Simulation summary

When NbTaMo2 (space group #139) (under -3% of biaxial strain in the (001) plane) is calculated with RPBE, the mean density of states in a window of roughly ±0.4 eV centred on E_F is 0.624 states/eV per atom.
We ran PBE+D3 on Sr2Li2AlSn (space group #186) and found that its mean density of states in a window of roughly ±0.4 eV centred on E_F is 0.422 states/eV per atom.
When a two-dimensional crystal of TaSn3Se8 is calculated with PBEsol, the mean density of states in a window of roughly ±0.4 eV centred on E_F is 0.287 states/eV per atom.
We ran RPBE on NiSi2 (space group #225) and found that its mean density of states in a window of roughly ±0.4 eV centred on E_F is 0.292 states/eV per atom.
When an Al atom occupying a Si lattice site in WSiC2 (space group #160) (1 in 7) is calculated with optB88-vdW, the mean density of states in a window of roughly ±0.4 eV centred on E_F is 0.374 states/eV per atom.
When Re substituting for Ta in TaMoS4 (space group P-6m2) (1 in 4) is calculated with LDA, the mean density of states in a window of roughly ±0.4 eV centred on E_F is 0.185 states/eV per atom.
We ran LDA on a Sb atom occupying a S lattice site (next to 3 W) in WNbS2Se2 (space group #156) (1 in 8) and found that its mean density of states in a window of roughly ±0.4 eV centred on E_F is 0.491 states/eV per atom.
When TiSnSe4 (space group #164) (under +1% of biaxial strain in the (0001) plane) is calculated with PBE, the mean density of states in a window of roughly ±0.4 eV centred on E_F is 0.276 states/eV per atom.
We ran PBE on TiVCo6N2 (space group Fm-3m) and found that its mean density of states in a window of roughly ±0.4 eV centred on E_F is 0.995 states/eV per atom, its degree of spin polarisation around E_F is 8.07 % and its largest on-site spin moment is 1.464 Bohr magnetons.
When Ta substituting for Sn in SnReS3Se (space group P3m1) (1 in 4) is calculated with PBE+D3(BJ), the mean density of states in a window of roughly ±0.4 eV centred on E_F is 0.466 states/eV per atom.
When a neutral C vacancy in Ge3C (space group #160) (28-atom cell) is calculated with PBE, the mean density of states in a window of roughly ±0.4 eV centred on E_F is 0.189 states/eV per atom.
When a Li atom occupying a Cu lattice site (next to 8 Al and 3 Co) in CoNiCu2Al6 (space group #156) (1 in 6) is calculated with r²SCAN+SOC, the mean density of states in a window of roughly ±0.4 eV centred on E_F is 0.227 states/eV per atom.
We ran BLYP on a neutral Mg interstitial in Mg4AlSb (space group R-3m) (24-atom cell) (remark: doubtful) and found that its mean density of states in a window of roughly ±0.4 eV centred on E_F is 0.268 states/eV per atom.
When Ta substituting for Cr in CrSi2 (space group I4/mmm) (1 in 9) is calculated with r2SCAN, the mean density of states in a window of roughly ±0.4 eV centred on E_F is 0.195 states/eV per atom.
We ran PBE on CuAl2O4 (space group #141) (remark: doubtful) and found that its mean density of states in a window of roughly ±0.4 eV centred on E_F is 0.448 states/eV per atom and its degree of spin polarisation around E_F is -75.68 %.
When NiTi2 (space group Fm-3m) is calculated with PBEsol, the mean density of states in a window of roughly ±0.4 eV centred on E_F is 1.571 states/eV per atom.
When a neutral W vacancy in TaWS4 (space group #187) (24-atom cell) is calculated with PBE, the mean density of states in a window of roughly ±0.4 eV centred on E_F is 0.625 states/eV per atom.
We ran r²SCAN+rVV10 on Th2SiGe (space group #26) and found that its mean density of states in a window of roughly ±0.4 eV centred on E_F is 0.564 states/eV per atom.
We ran AM05 on S substituting for C (next to 6 Hf) in Hf3NbC4 (space group R-3m) (1 in 16) and found that its mean density of states in a window of roughly ±0.4 eV centred on E_F is 0.222 states/eV per atom.
When a neutral W antisite on the Ti site (site 1 of 2) in Ti2W3CN4 (space group #156) (40-atom cell) is calculated with r2SCAN, the mean density of states in a window of roughly ±0.4 eV centred on E_F is 0.302 states/eV per atom.
When a neutral Co-on-Al antisite (14-fold site) in Ru2CoNiAl4 (space group R-3m) (32-atom cell) is calculated with PBEsol, the mean density of states in a window of roughly ±0.4 eV centred on E_F is 0.425 states/eV per atom, the degree of spin polarisation around E_F is -19.58 %, the net spin magnetisation per cell is 2.946 Bohr magnetons and the largest on-site spin moment is 1.773 Bohr magnetons.
We ran r2SCAN on Si7C (space group #38) and found that its mean density of states in a window of roughly ±0.4 eV centred on E_F is 0.077 states/eV per atom.
When a neutral Hf vacancy in HfTiSe4 (space group #164) (24-atom cell) is calculated with r²SCAN+D3(BJ), the mean density of states in a window of roughly ±0.4 eV centred on E_F is 0.443 states/eV per atom.
We ran PBEsol on HfZr2N3 (space group #164) and found that its mean density of states in a window of roughly ±0.4 eV centred on E_F is 0.308 states/eV per atom, its isotropic shear modulus μ (Hill approximation) is 165.8 GPa, its E_VRH is 414.3 GPa, its second-order elastic constant C11 is 485.2 GPa, its second-order elastic constant C12 is 151.4 GPa and its second-order elastic constant C13 is 191.4 GPa.
When P substituting for C (site 3 of 5) in TaSi4C5 (space group P3m1) (1 in 20) is calculated with GFN1-xTB (tight binding), the mean density of states in a window of roughly ±0.4 eV centred on E_F is 0.234 states/eV per atom.
When TiIrO4 (space group #113) is calculated with vdW-DF-cx, the mean density of states in a window of roughly ±0.4 eV centred on E_F is 0.368 states/eV per atom.
When a Ga atom occupying a Sb lattice site in cuprostibite (Cu2Sb) (1 in 8) is calculated with LDA, the mean density of states in a window of roughly ±0.4 eV centred on E_F is 0.317 states/eV per atom.
When an O atom occupying a N lattice site in rock-salt TiN (space group #225) (1 in 16) is calculated with PBEsol, the mean density of states in a window of roughly ±0.4 eV centred on E_F is 0.417 states/eV per atom.
When ReMoO6 (space group #123) is calculated with PBE+U, the mean density of states in a window of roughly ±0.4 eV centred on E_F is 0.161 states/eV per atom.
When A15 Nb3Al (space group Pm-3n) is calculated with PW91, the mean density of states in a window of roughly ±0.4 eV centred on E_F is 1.330 states/eV per atom.
We ran r²SCAN+rVV10 on ZrPtS2Se2 (space group #156) and found that its mean density of states in a window of roughly ±0.4 eV centred on E_F is 0.078 states/eV per atom.
We ran PBE on a Mn atom occupying a Ti lattice site in TiNbSi4 (space group #22) (1 in 6) and found that its mean density of states in a window of roughly ±0.4 eV centred on E_F is 0.326 states/eV per atom, its degree of spin polarisation around E_F is 3.40 %, its net spin magnetisation per cell is 2.028 Bohr magnetons and its largest on-site spin moment is 1.911 Bohr magnetons.